Calculated properties

At the r²SCAN level, gamma-ZrNiH₃ shows an unscreened Drude plasma frequency ħω_p of 3.98 eV, a minimum unscreened plasma energy over polarizations of 3.46 eV, a lowest plasmon energy ħω_pl of 19.44 eV, a fraction of incident sunlight absorbed by an opaque specimen of 53 %, a luminous transmittance of a 10 nm thick film of 34 % and an energy width ΔE of the hyperbolic window of 0.00 eV.
According to r²SCAN, Ti₃Rh₂ (No. 123) has an unscreened Drude plasma frequency ħω_p of 4.10 eV, a minimum unscreened plasma energy over polarizations of 2.45 eV, a lowest plasmon energy ħω_pl of 10.58 eV, a fraction of incident sunlight absorbed by an opaque specimen of 41 %, a luminous transmittance of a 10 nm thick film of 29 % and an energy width ΔE of the hyperbolic window of 0.00 eV.
At the r²SCAN level, BaMgIn₂ (No. 166) shows an unscreened Drude plasma frequency ħω_p of 3.14 eV, a minimum unscreened plasma energy over polarizations of 2.78 eV, a lowest plasmon energy ħω_pl of 9.73 eV, a plasmonic quality factor −ε_1/ε_2 at 633 nm of 0.35, a fraction of incident sunlight absorbed by an opaque specimen of 44 % and a luminous transmittance of a 10 nm thick film of 29 %.
At the r²SCAN level, Ta₄ZnGa (No. 124) shows an unscreened Drude plasma frequency ħω_p of 3.72 eV, a minimum unscreened plasma energy over polarizations of 3.05 eV, a lowest plasmon energy ħω_pl of 19.49 eV, a fraction of incident sunlight absorbed by an opaque specimen of 45 %, a luminous transmittance of a 10 nm thick film of 20 % and an energy width ΔE of the hyperbolic window of 0.00 eV.
According to r2SCAN+rVV10, BaAuSb₃ (No. 11) has an unscreened Drude plasma frequency ħω_p of 4.44 eV, a minimum unscreened plasma energy over polarizations of 1.50 eV, a lowest plasmon energy ħω_pl of 11.77 eV, a plasmonic quality factor −ε_1/ε_2 at 633 nm of 0.04, a fraction of incident sunlight absorbed by an opaque specimen of 43 % and a luminous transmittance of a 10 nm thick film of 26 %.
According to r²SCAN, Fe₃Co (No. 129) has an unscreened Drude plasma frequency ħω_p of 6.37 eV, a minimum unscreened plasma energy over polarizations of 6.15 eV, a lowest plasmon energy ħω_pl of 7.03 eV, a plasmonic quality factor −ε_1/ε_2 at 633 nm of 0.12, a fraction of incident sunlight absorbed by an opaque specimen of 38 % and a luminous transmittance of a 10 nm thick film of 25 %.
At the r²SCAN level, Y₄ScIn₂ (No. 166) shows an unscreened Drude plasma frequency ħω_p of 2.23 eV, a minimum unscreened plasma energy over polarizations of 2.07 eV, a lowest plasmon energy ħω_pl of 12.35 eV, a fraction of incident sunlight absorbed by an opaque specimen of 50 %, a luminous transmittance of a 10 nm thick film of 32 % and an energy width ΔE of the hyperbolic window of 0.00 eV.
At the r²SCAN level, ZrTiCSe (No. 164) shows an unscreened Drude plasma frequency ħω_p of 2.56 eV, a minimum unscreened plasma energy over polarizations of 1.98 eV, a lowest plasmon energy ħω_pl of 20.61 eV, a fraction of incident sunlight absorbed by an opaque specimen of 49 %, a luminous transmittance of a 10 nm thick film of 39 % and an energy width ΔE of the hyperbolic window of 0.00 eV.
According to r²SCAN, LaPtIn₂ (No. 63) has an unscreened Drude plasma frequency ħω_p of 4.55 eV, a minimum unscreened plasma energy over polarizations of 2.80 eV, a lowest plasmon energy ħω_pl of 12.14 eV, a plasmonic quality factor −ε_1/ε_2 at 633 nm of 0.12, a fraction of incident sunlight absorbed by an opaque specimen of 43 % and a luminous transmittance of a 10 nm thick film of 33 %.
According to r²SCAN, Ba₂Au₇Ge (No. 115) has an unscreened Drude plasma frequency ħω_p of 3.66 eV, a minimum unscreened plasma energy over polarizations of 2.08 eV, a plasmonic quality factor −ε_1/ε_2 at 633 nm of 0.21, a fraction of incident sunlight absorbed by an opaque specimen of 42 %, a luminous transmittance of a 10 nm thick film of 25 % and an energy width ΔE of the hyperbolic window of 0.00 eV.
According to r2SCAN+rVV10, La₂AgSb₄ (No. 115) has an unscreened Drude plasma frequency ħω_p of 4.56 eV, a minimum unscreened plasma energy over polarizations of 1.82 eV, a lowest plasmon energy ħω_pl of 13.75 eV, a fraction of incident sunlight absorbed by an opaque specimen of 45 %, a luminous transmittance of a 10 nm thick film of 42 % and an energy width ΔE of the hyperbolic window of 0.13 eV.
According to r²SCAN, Y2Zn16Ga (R3m) has an unscreened Drude plasma frequency ħω_p of 4.37 eV, a minimum unscreened plasma energy over polarizations of 4.14 eV, a lowest plasmon energy ħω_pl of 12.75 eV, a fraction of incident sunlight absorbed by an opaque specimen of 35 %, a luminous transmittance of a 10 nm thick film of 11 % and an energy width ΔE of the hyperbolic window of 0.00 eV.
According to r²SCAN, La₃Mg₅ (No. 229) has an unscreened Drude plasma frequency ħω_p of 2.77 eV, a lowest plasmon energy ħω_pl of 10.44 eV, a plasmonic quality factor −ε_1/ε_2 at 633 nm of 0.37, a fraction of incident sunlight absorbed by an opaque specimen of 36 %, a luminous transmittance of a 10 nm thick film of 26 % and an average imaginary part of the interband relative permittivity (800–2500 nm) of 44.
At the r²SCAN level, SrPt₃As (No. 99) shows an unscreened Drude plasma frequency ħω_p of 4.67 eV, a minimum unscreened plasma energy over polarizations of 4.12 eV, a lowest plasmon energy ħω_pl of 13.95 eV, a plasmonic quality factor −ε_1/ε_2 at 633 nm of 0.33, a fraction of incident sunlight absorbed by an opaque specimen of 39 % and a luminous transmittance of a 10 nm thick film of 26 %.
According to r²SCAN, La₄InGa₂ (No. 166) has an unscreened Drude plasma frequency ħω_p of 2.55 eV, a minimum unscreened plasma energy over polarizations of 2.44 eV, a lowest plasmon energy ħω_pl of 11.51 eV, a plasmonic quality factor −ε_1/ε_2 at 633 nm of 0.07, a fraction of incident sunlight absorbed by an opaque specimen of 41 % and a luminous transmittance of a 10 nm thick film of 22 %.
At the r²SCAN level, Mo₃AlB₄ (No. 47) shows an unscreened Drude plasma frequency ħω_p of 4.59 eV, a minimum unscreened plasma energy over polarizations of 2.76 eV, a lowest plasmon energy ħω_pl of 23.69 eV, a fraction of incident sunlight absorbed by an opaque specimen of 44 %, a luminous transmittance of a 10 nm thick film of 17 % and an energy width ΔE of the hyperbolic window of 0.00 eV.
According to r²SCAN, YAg3Zn8 (P3m1) has an unscreened Drude plasma frequency ħω_p of 4.02 eV, a minimum unscreened plasma energy over polarizations of 3.79 eV, a lowest plasmon energy ħω_pl of 11.83 eV, a plasmonic quality factor −ε_1/ε_2 at 633 nm of 0.60, a fraction of incident sunlight absorbed by an opaque specimen of 32 % and a luminous transmittance of a 10 nm thick film of 21 %.
According to r²SCAN, LaZrRh₂ (No. 123) has an unscreened Drude plasma frequency ħω_p of 4.45 eV, a minimum unscreened plasma energy over polarizations of 4.32 eV, a lowest plasmon energy ħω_pl of 11.37 eV, a plasmonic quality factor −ε_1/ε_2 at 633 nm of 0.16, a fraction of incident sunlight absorbed by an opaque specimen of 41 % and a luminous transmittance of a 10 nm thick film of 27 %.
At the r²SCAN level, TaV2Mo2 (R-3m) shows an unscreened Drude plasma frequency ħω_p of 5.16 eV, a minimum unscreened plasma energy over polarizations of 5.06 eV, a lowest plasmon energy ħω_pl of 11.03 eV, a plasmonic quality factor −ε_1/ε_2 at 633 nm of 0.07, a fraction of incident sunlight absorbed by an opaque specimen of 34 % and a luminous transmittance of a 10 nm thick film of 15 %.
At the r²SCAN level, LaAu₃Zn₉ (No. 12) shows an unscreened Drude plasma frequency ħω_p of 4.58 eV, a minimum unscreened plasma energy over polarizations of 4.20 eV, a lowest plasmon energy ħω_pl of 11.87 eV, a plasmonic quality factor −ε_1/ε_2 at 633 nm of 0.74, a fraction of incident sunlight absorbed by an opaque specimen of 28 % and a luminous transmittance of a 10 nm thick film of 25 %.
At the r²SCAN level, Ba₂Si₃ (No. 63) shows an unscreened Drude plasma frequency ħω_p of 3.14 eV, a minimum unscreened plasma energy over polarizations of 1.24 eV, a lowest plasmon energy ħω_pl of 11.38 eV, a fraction of incident sunlight absorbed by an opaque specimen of 53 %, a luminous transmittance of a 10 nm thick film of 49 % and an energy width ΔE of the hyperbolic window of 0.00 eV.
According to r²SCAN, YSc₃Mg₄ (No. 123) has an unscreened Drude plasma frequency ħω_p of 3.62 eV, a lowest plasmon energy ħω_pl of 11.76 eV, a plasmonic quality factor −ε_1/ε_2 at 633 nm of 0.20, a fraction of incident sunlight absorbed by an opaque specimen of 43 %, a luminous transmittance of a 10 nm thick film of 28 % and an energy width ΔE of the hyperbolic window of 0.00 eV.
According to r2SCAN+rVV10, PtSe (No. 166) has an unscreened Drude plasma frequency ħω_p of 5.85 eV, a minimum unscreened plasma energy over polarizations of 4.66 eV, a lowest plasmon energy ħω_pl of 16.09 eV, a fraction of incident sunlight absorbed by an opaque specimen of 39 %, a luminous transmittance of a 10 nm thick film of 20 % and an energy width ΔE of the hyperbolic window of 0.00 eV.
According to r²SCAN, SrPd₂As₂ (No. 139) has an unscreened Drude plasma frequency ħω_p of 3.89 eV, a minimum unscreened plasma energy over polarizations of 2.43 eV, a lowest plasmon energy ħω_pl of 12.67 eV, a plasmonic quality factor −ε_1/ε_2 at 633 nm of 0.31, a fraction of incident sunlight absorbed by an opaque specimen of 43 % and a luminous transmittance of a 10 nm thick film of 41 %.
At the r²SCAN level, BaAu₂GaAl (No. 119) shows an unscreened Drude plasma frequency ħω_p of 5.21 eV, a minimum unscreened plasma energy over polarizations of 3.77 eV, a lowest plasmon energy ħω_pl of 9.94 eV, a plasmonic quality factor −ε_1/ε_2 at 633 nm of 0.40, a fraction of incident sunlight absorbed by an opaque specimen of 37 % and a luminous transmittance of a 10 nm thick film of 23 %.
According to r²SCAN, Nb₃V₂B₆ (No. 65) has an unscreened Drude plasma frequency ħω_p of 4.57 eV, a minimum unscreened plasma energy over polarizations of 4.25 eV, a lowest plasmon energy ħω_pl of 23.18 eV, a fraction of incident sunlight absorbed by an opaque specimen of 41 %, a luminous transmittance of a 10 nm thick film of 22 % and an energy width ΔE of the hyperbolic window of 0.00 eV.
According to r²SCAN, Hf4Ni3Ir (Pm) has an unscreened Drude plasma frequency ħω_p of 3.09 eV, a minimum unscreened plasma energy over polarizations of 2.96 eV, a lowest plasmon energy ħω_pl of 16.46 eV, a fraction of incident sunlight absorbed by an opaque specimen of 43 %, a luminous transmittance of a 10 nm thick film of 22 % and an energy width ΔE of the hyperbolic window of 0.00 eV.
At the r²SCAN level, EuPdCuP2 (I-4m2) shows an unscreened Drude plasma frequency ħω_p of 3.80 eV, a minimum unscreened plasma energy over polarizations of 3.73 eV, a lowest plasmon energy ħω_pl of 16.10 eV, a fraction of incident sunlight absorbed by an opaque specimen of 52 %, a luminous transmittance of a 10 nm thick film of 38 % and an energy width ΔE of the hyperbolic window of 0.00 eV.
According to r²SCAN, Ca2IrPt3Ga4 (P-4m2) has an unscreened Drude plasma frequency ħω_p of 4.32 eV, a minimum unscreened plasma energy over polarizations of 3.71 eV, a lowest plasmon energy ħω_pl of 13.97 eV, a plasmonic quality factor −ε_1/ε_2 at 633 nm of 0.27, a fraction of incident sunlight absorbed by an opaque specimen of 36 % and a luminous transmittance of a 10 nm thick film of 25 %.
At the r²SCAN level, Nb4Rh5In (P4/mmm) shows an unscreened Drude plasma frequency ħω_p of 6.01 eV, a minimum unscreened plasma energy over polarizations of 5.34 eV, a lowest plasmon energy ħω_pl of 12.08 eV, a plasmonic quality factor −ε_1/ε_2 at 633 nm of 0.01, a fraction of incident sunlight absorbed by an opaque specimen of 36 % and a luminous transmittance of a 10 nm thick film of 15 %.
According to r²SCAN, MnNi₅Al₄ (No. 123) has an unscreened Drude plasma frequency ħω_p of 5.96 eV, a minimum unscreened plasma energy over polarizations of 5.56 eV, a lowest plasmon energy ħω_pl of 17.32 eV, a plasmonic quality factor −ε_1/ε_2 at 633 nm of 0.17, a fraction of incident sunlight absorbed by an opaque specimen of 39 % and a luminous transmittance of a 10 nm thick film of 41 %.
According to r²SCAN, Zr₂Ni₃Zn (No. 194) has an unscreened Drude plasma frequency ħω_p of 3.27 eV, a minimum unscreened plasma energy over polarizations of 3.11 eV, a lowest plasmon energy ħω_pl of 15.49 eV, a plasmonic quality factor −ε_1/ε_2 at 633 nm of 0.18, a fraction of incident sunlight absorbed by an opaque specimen of 35 % and a luminous transmittance of a 10 nm thick film of 17 %.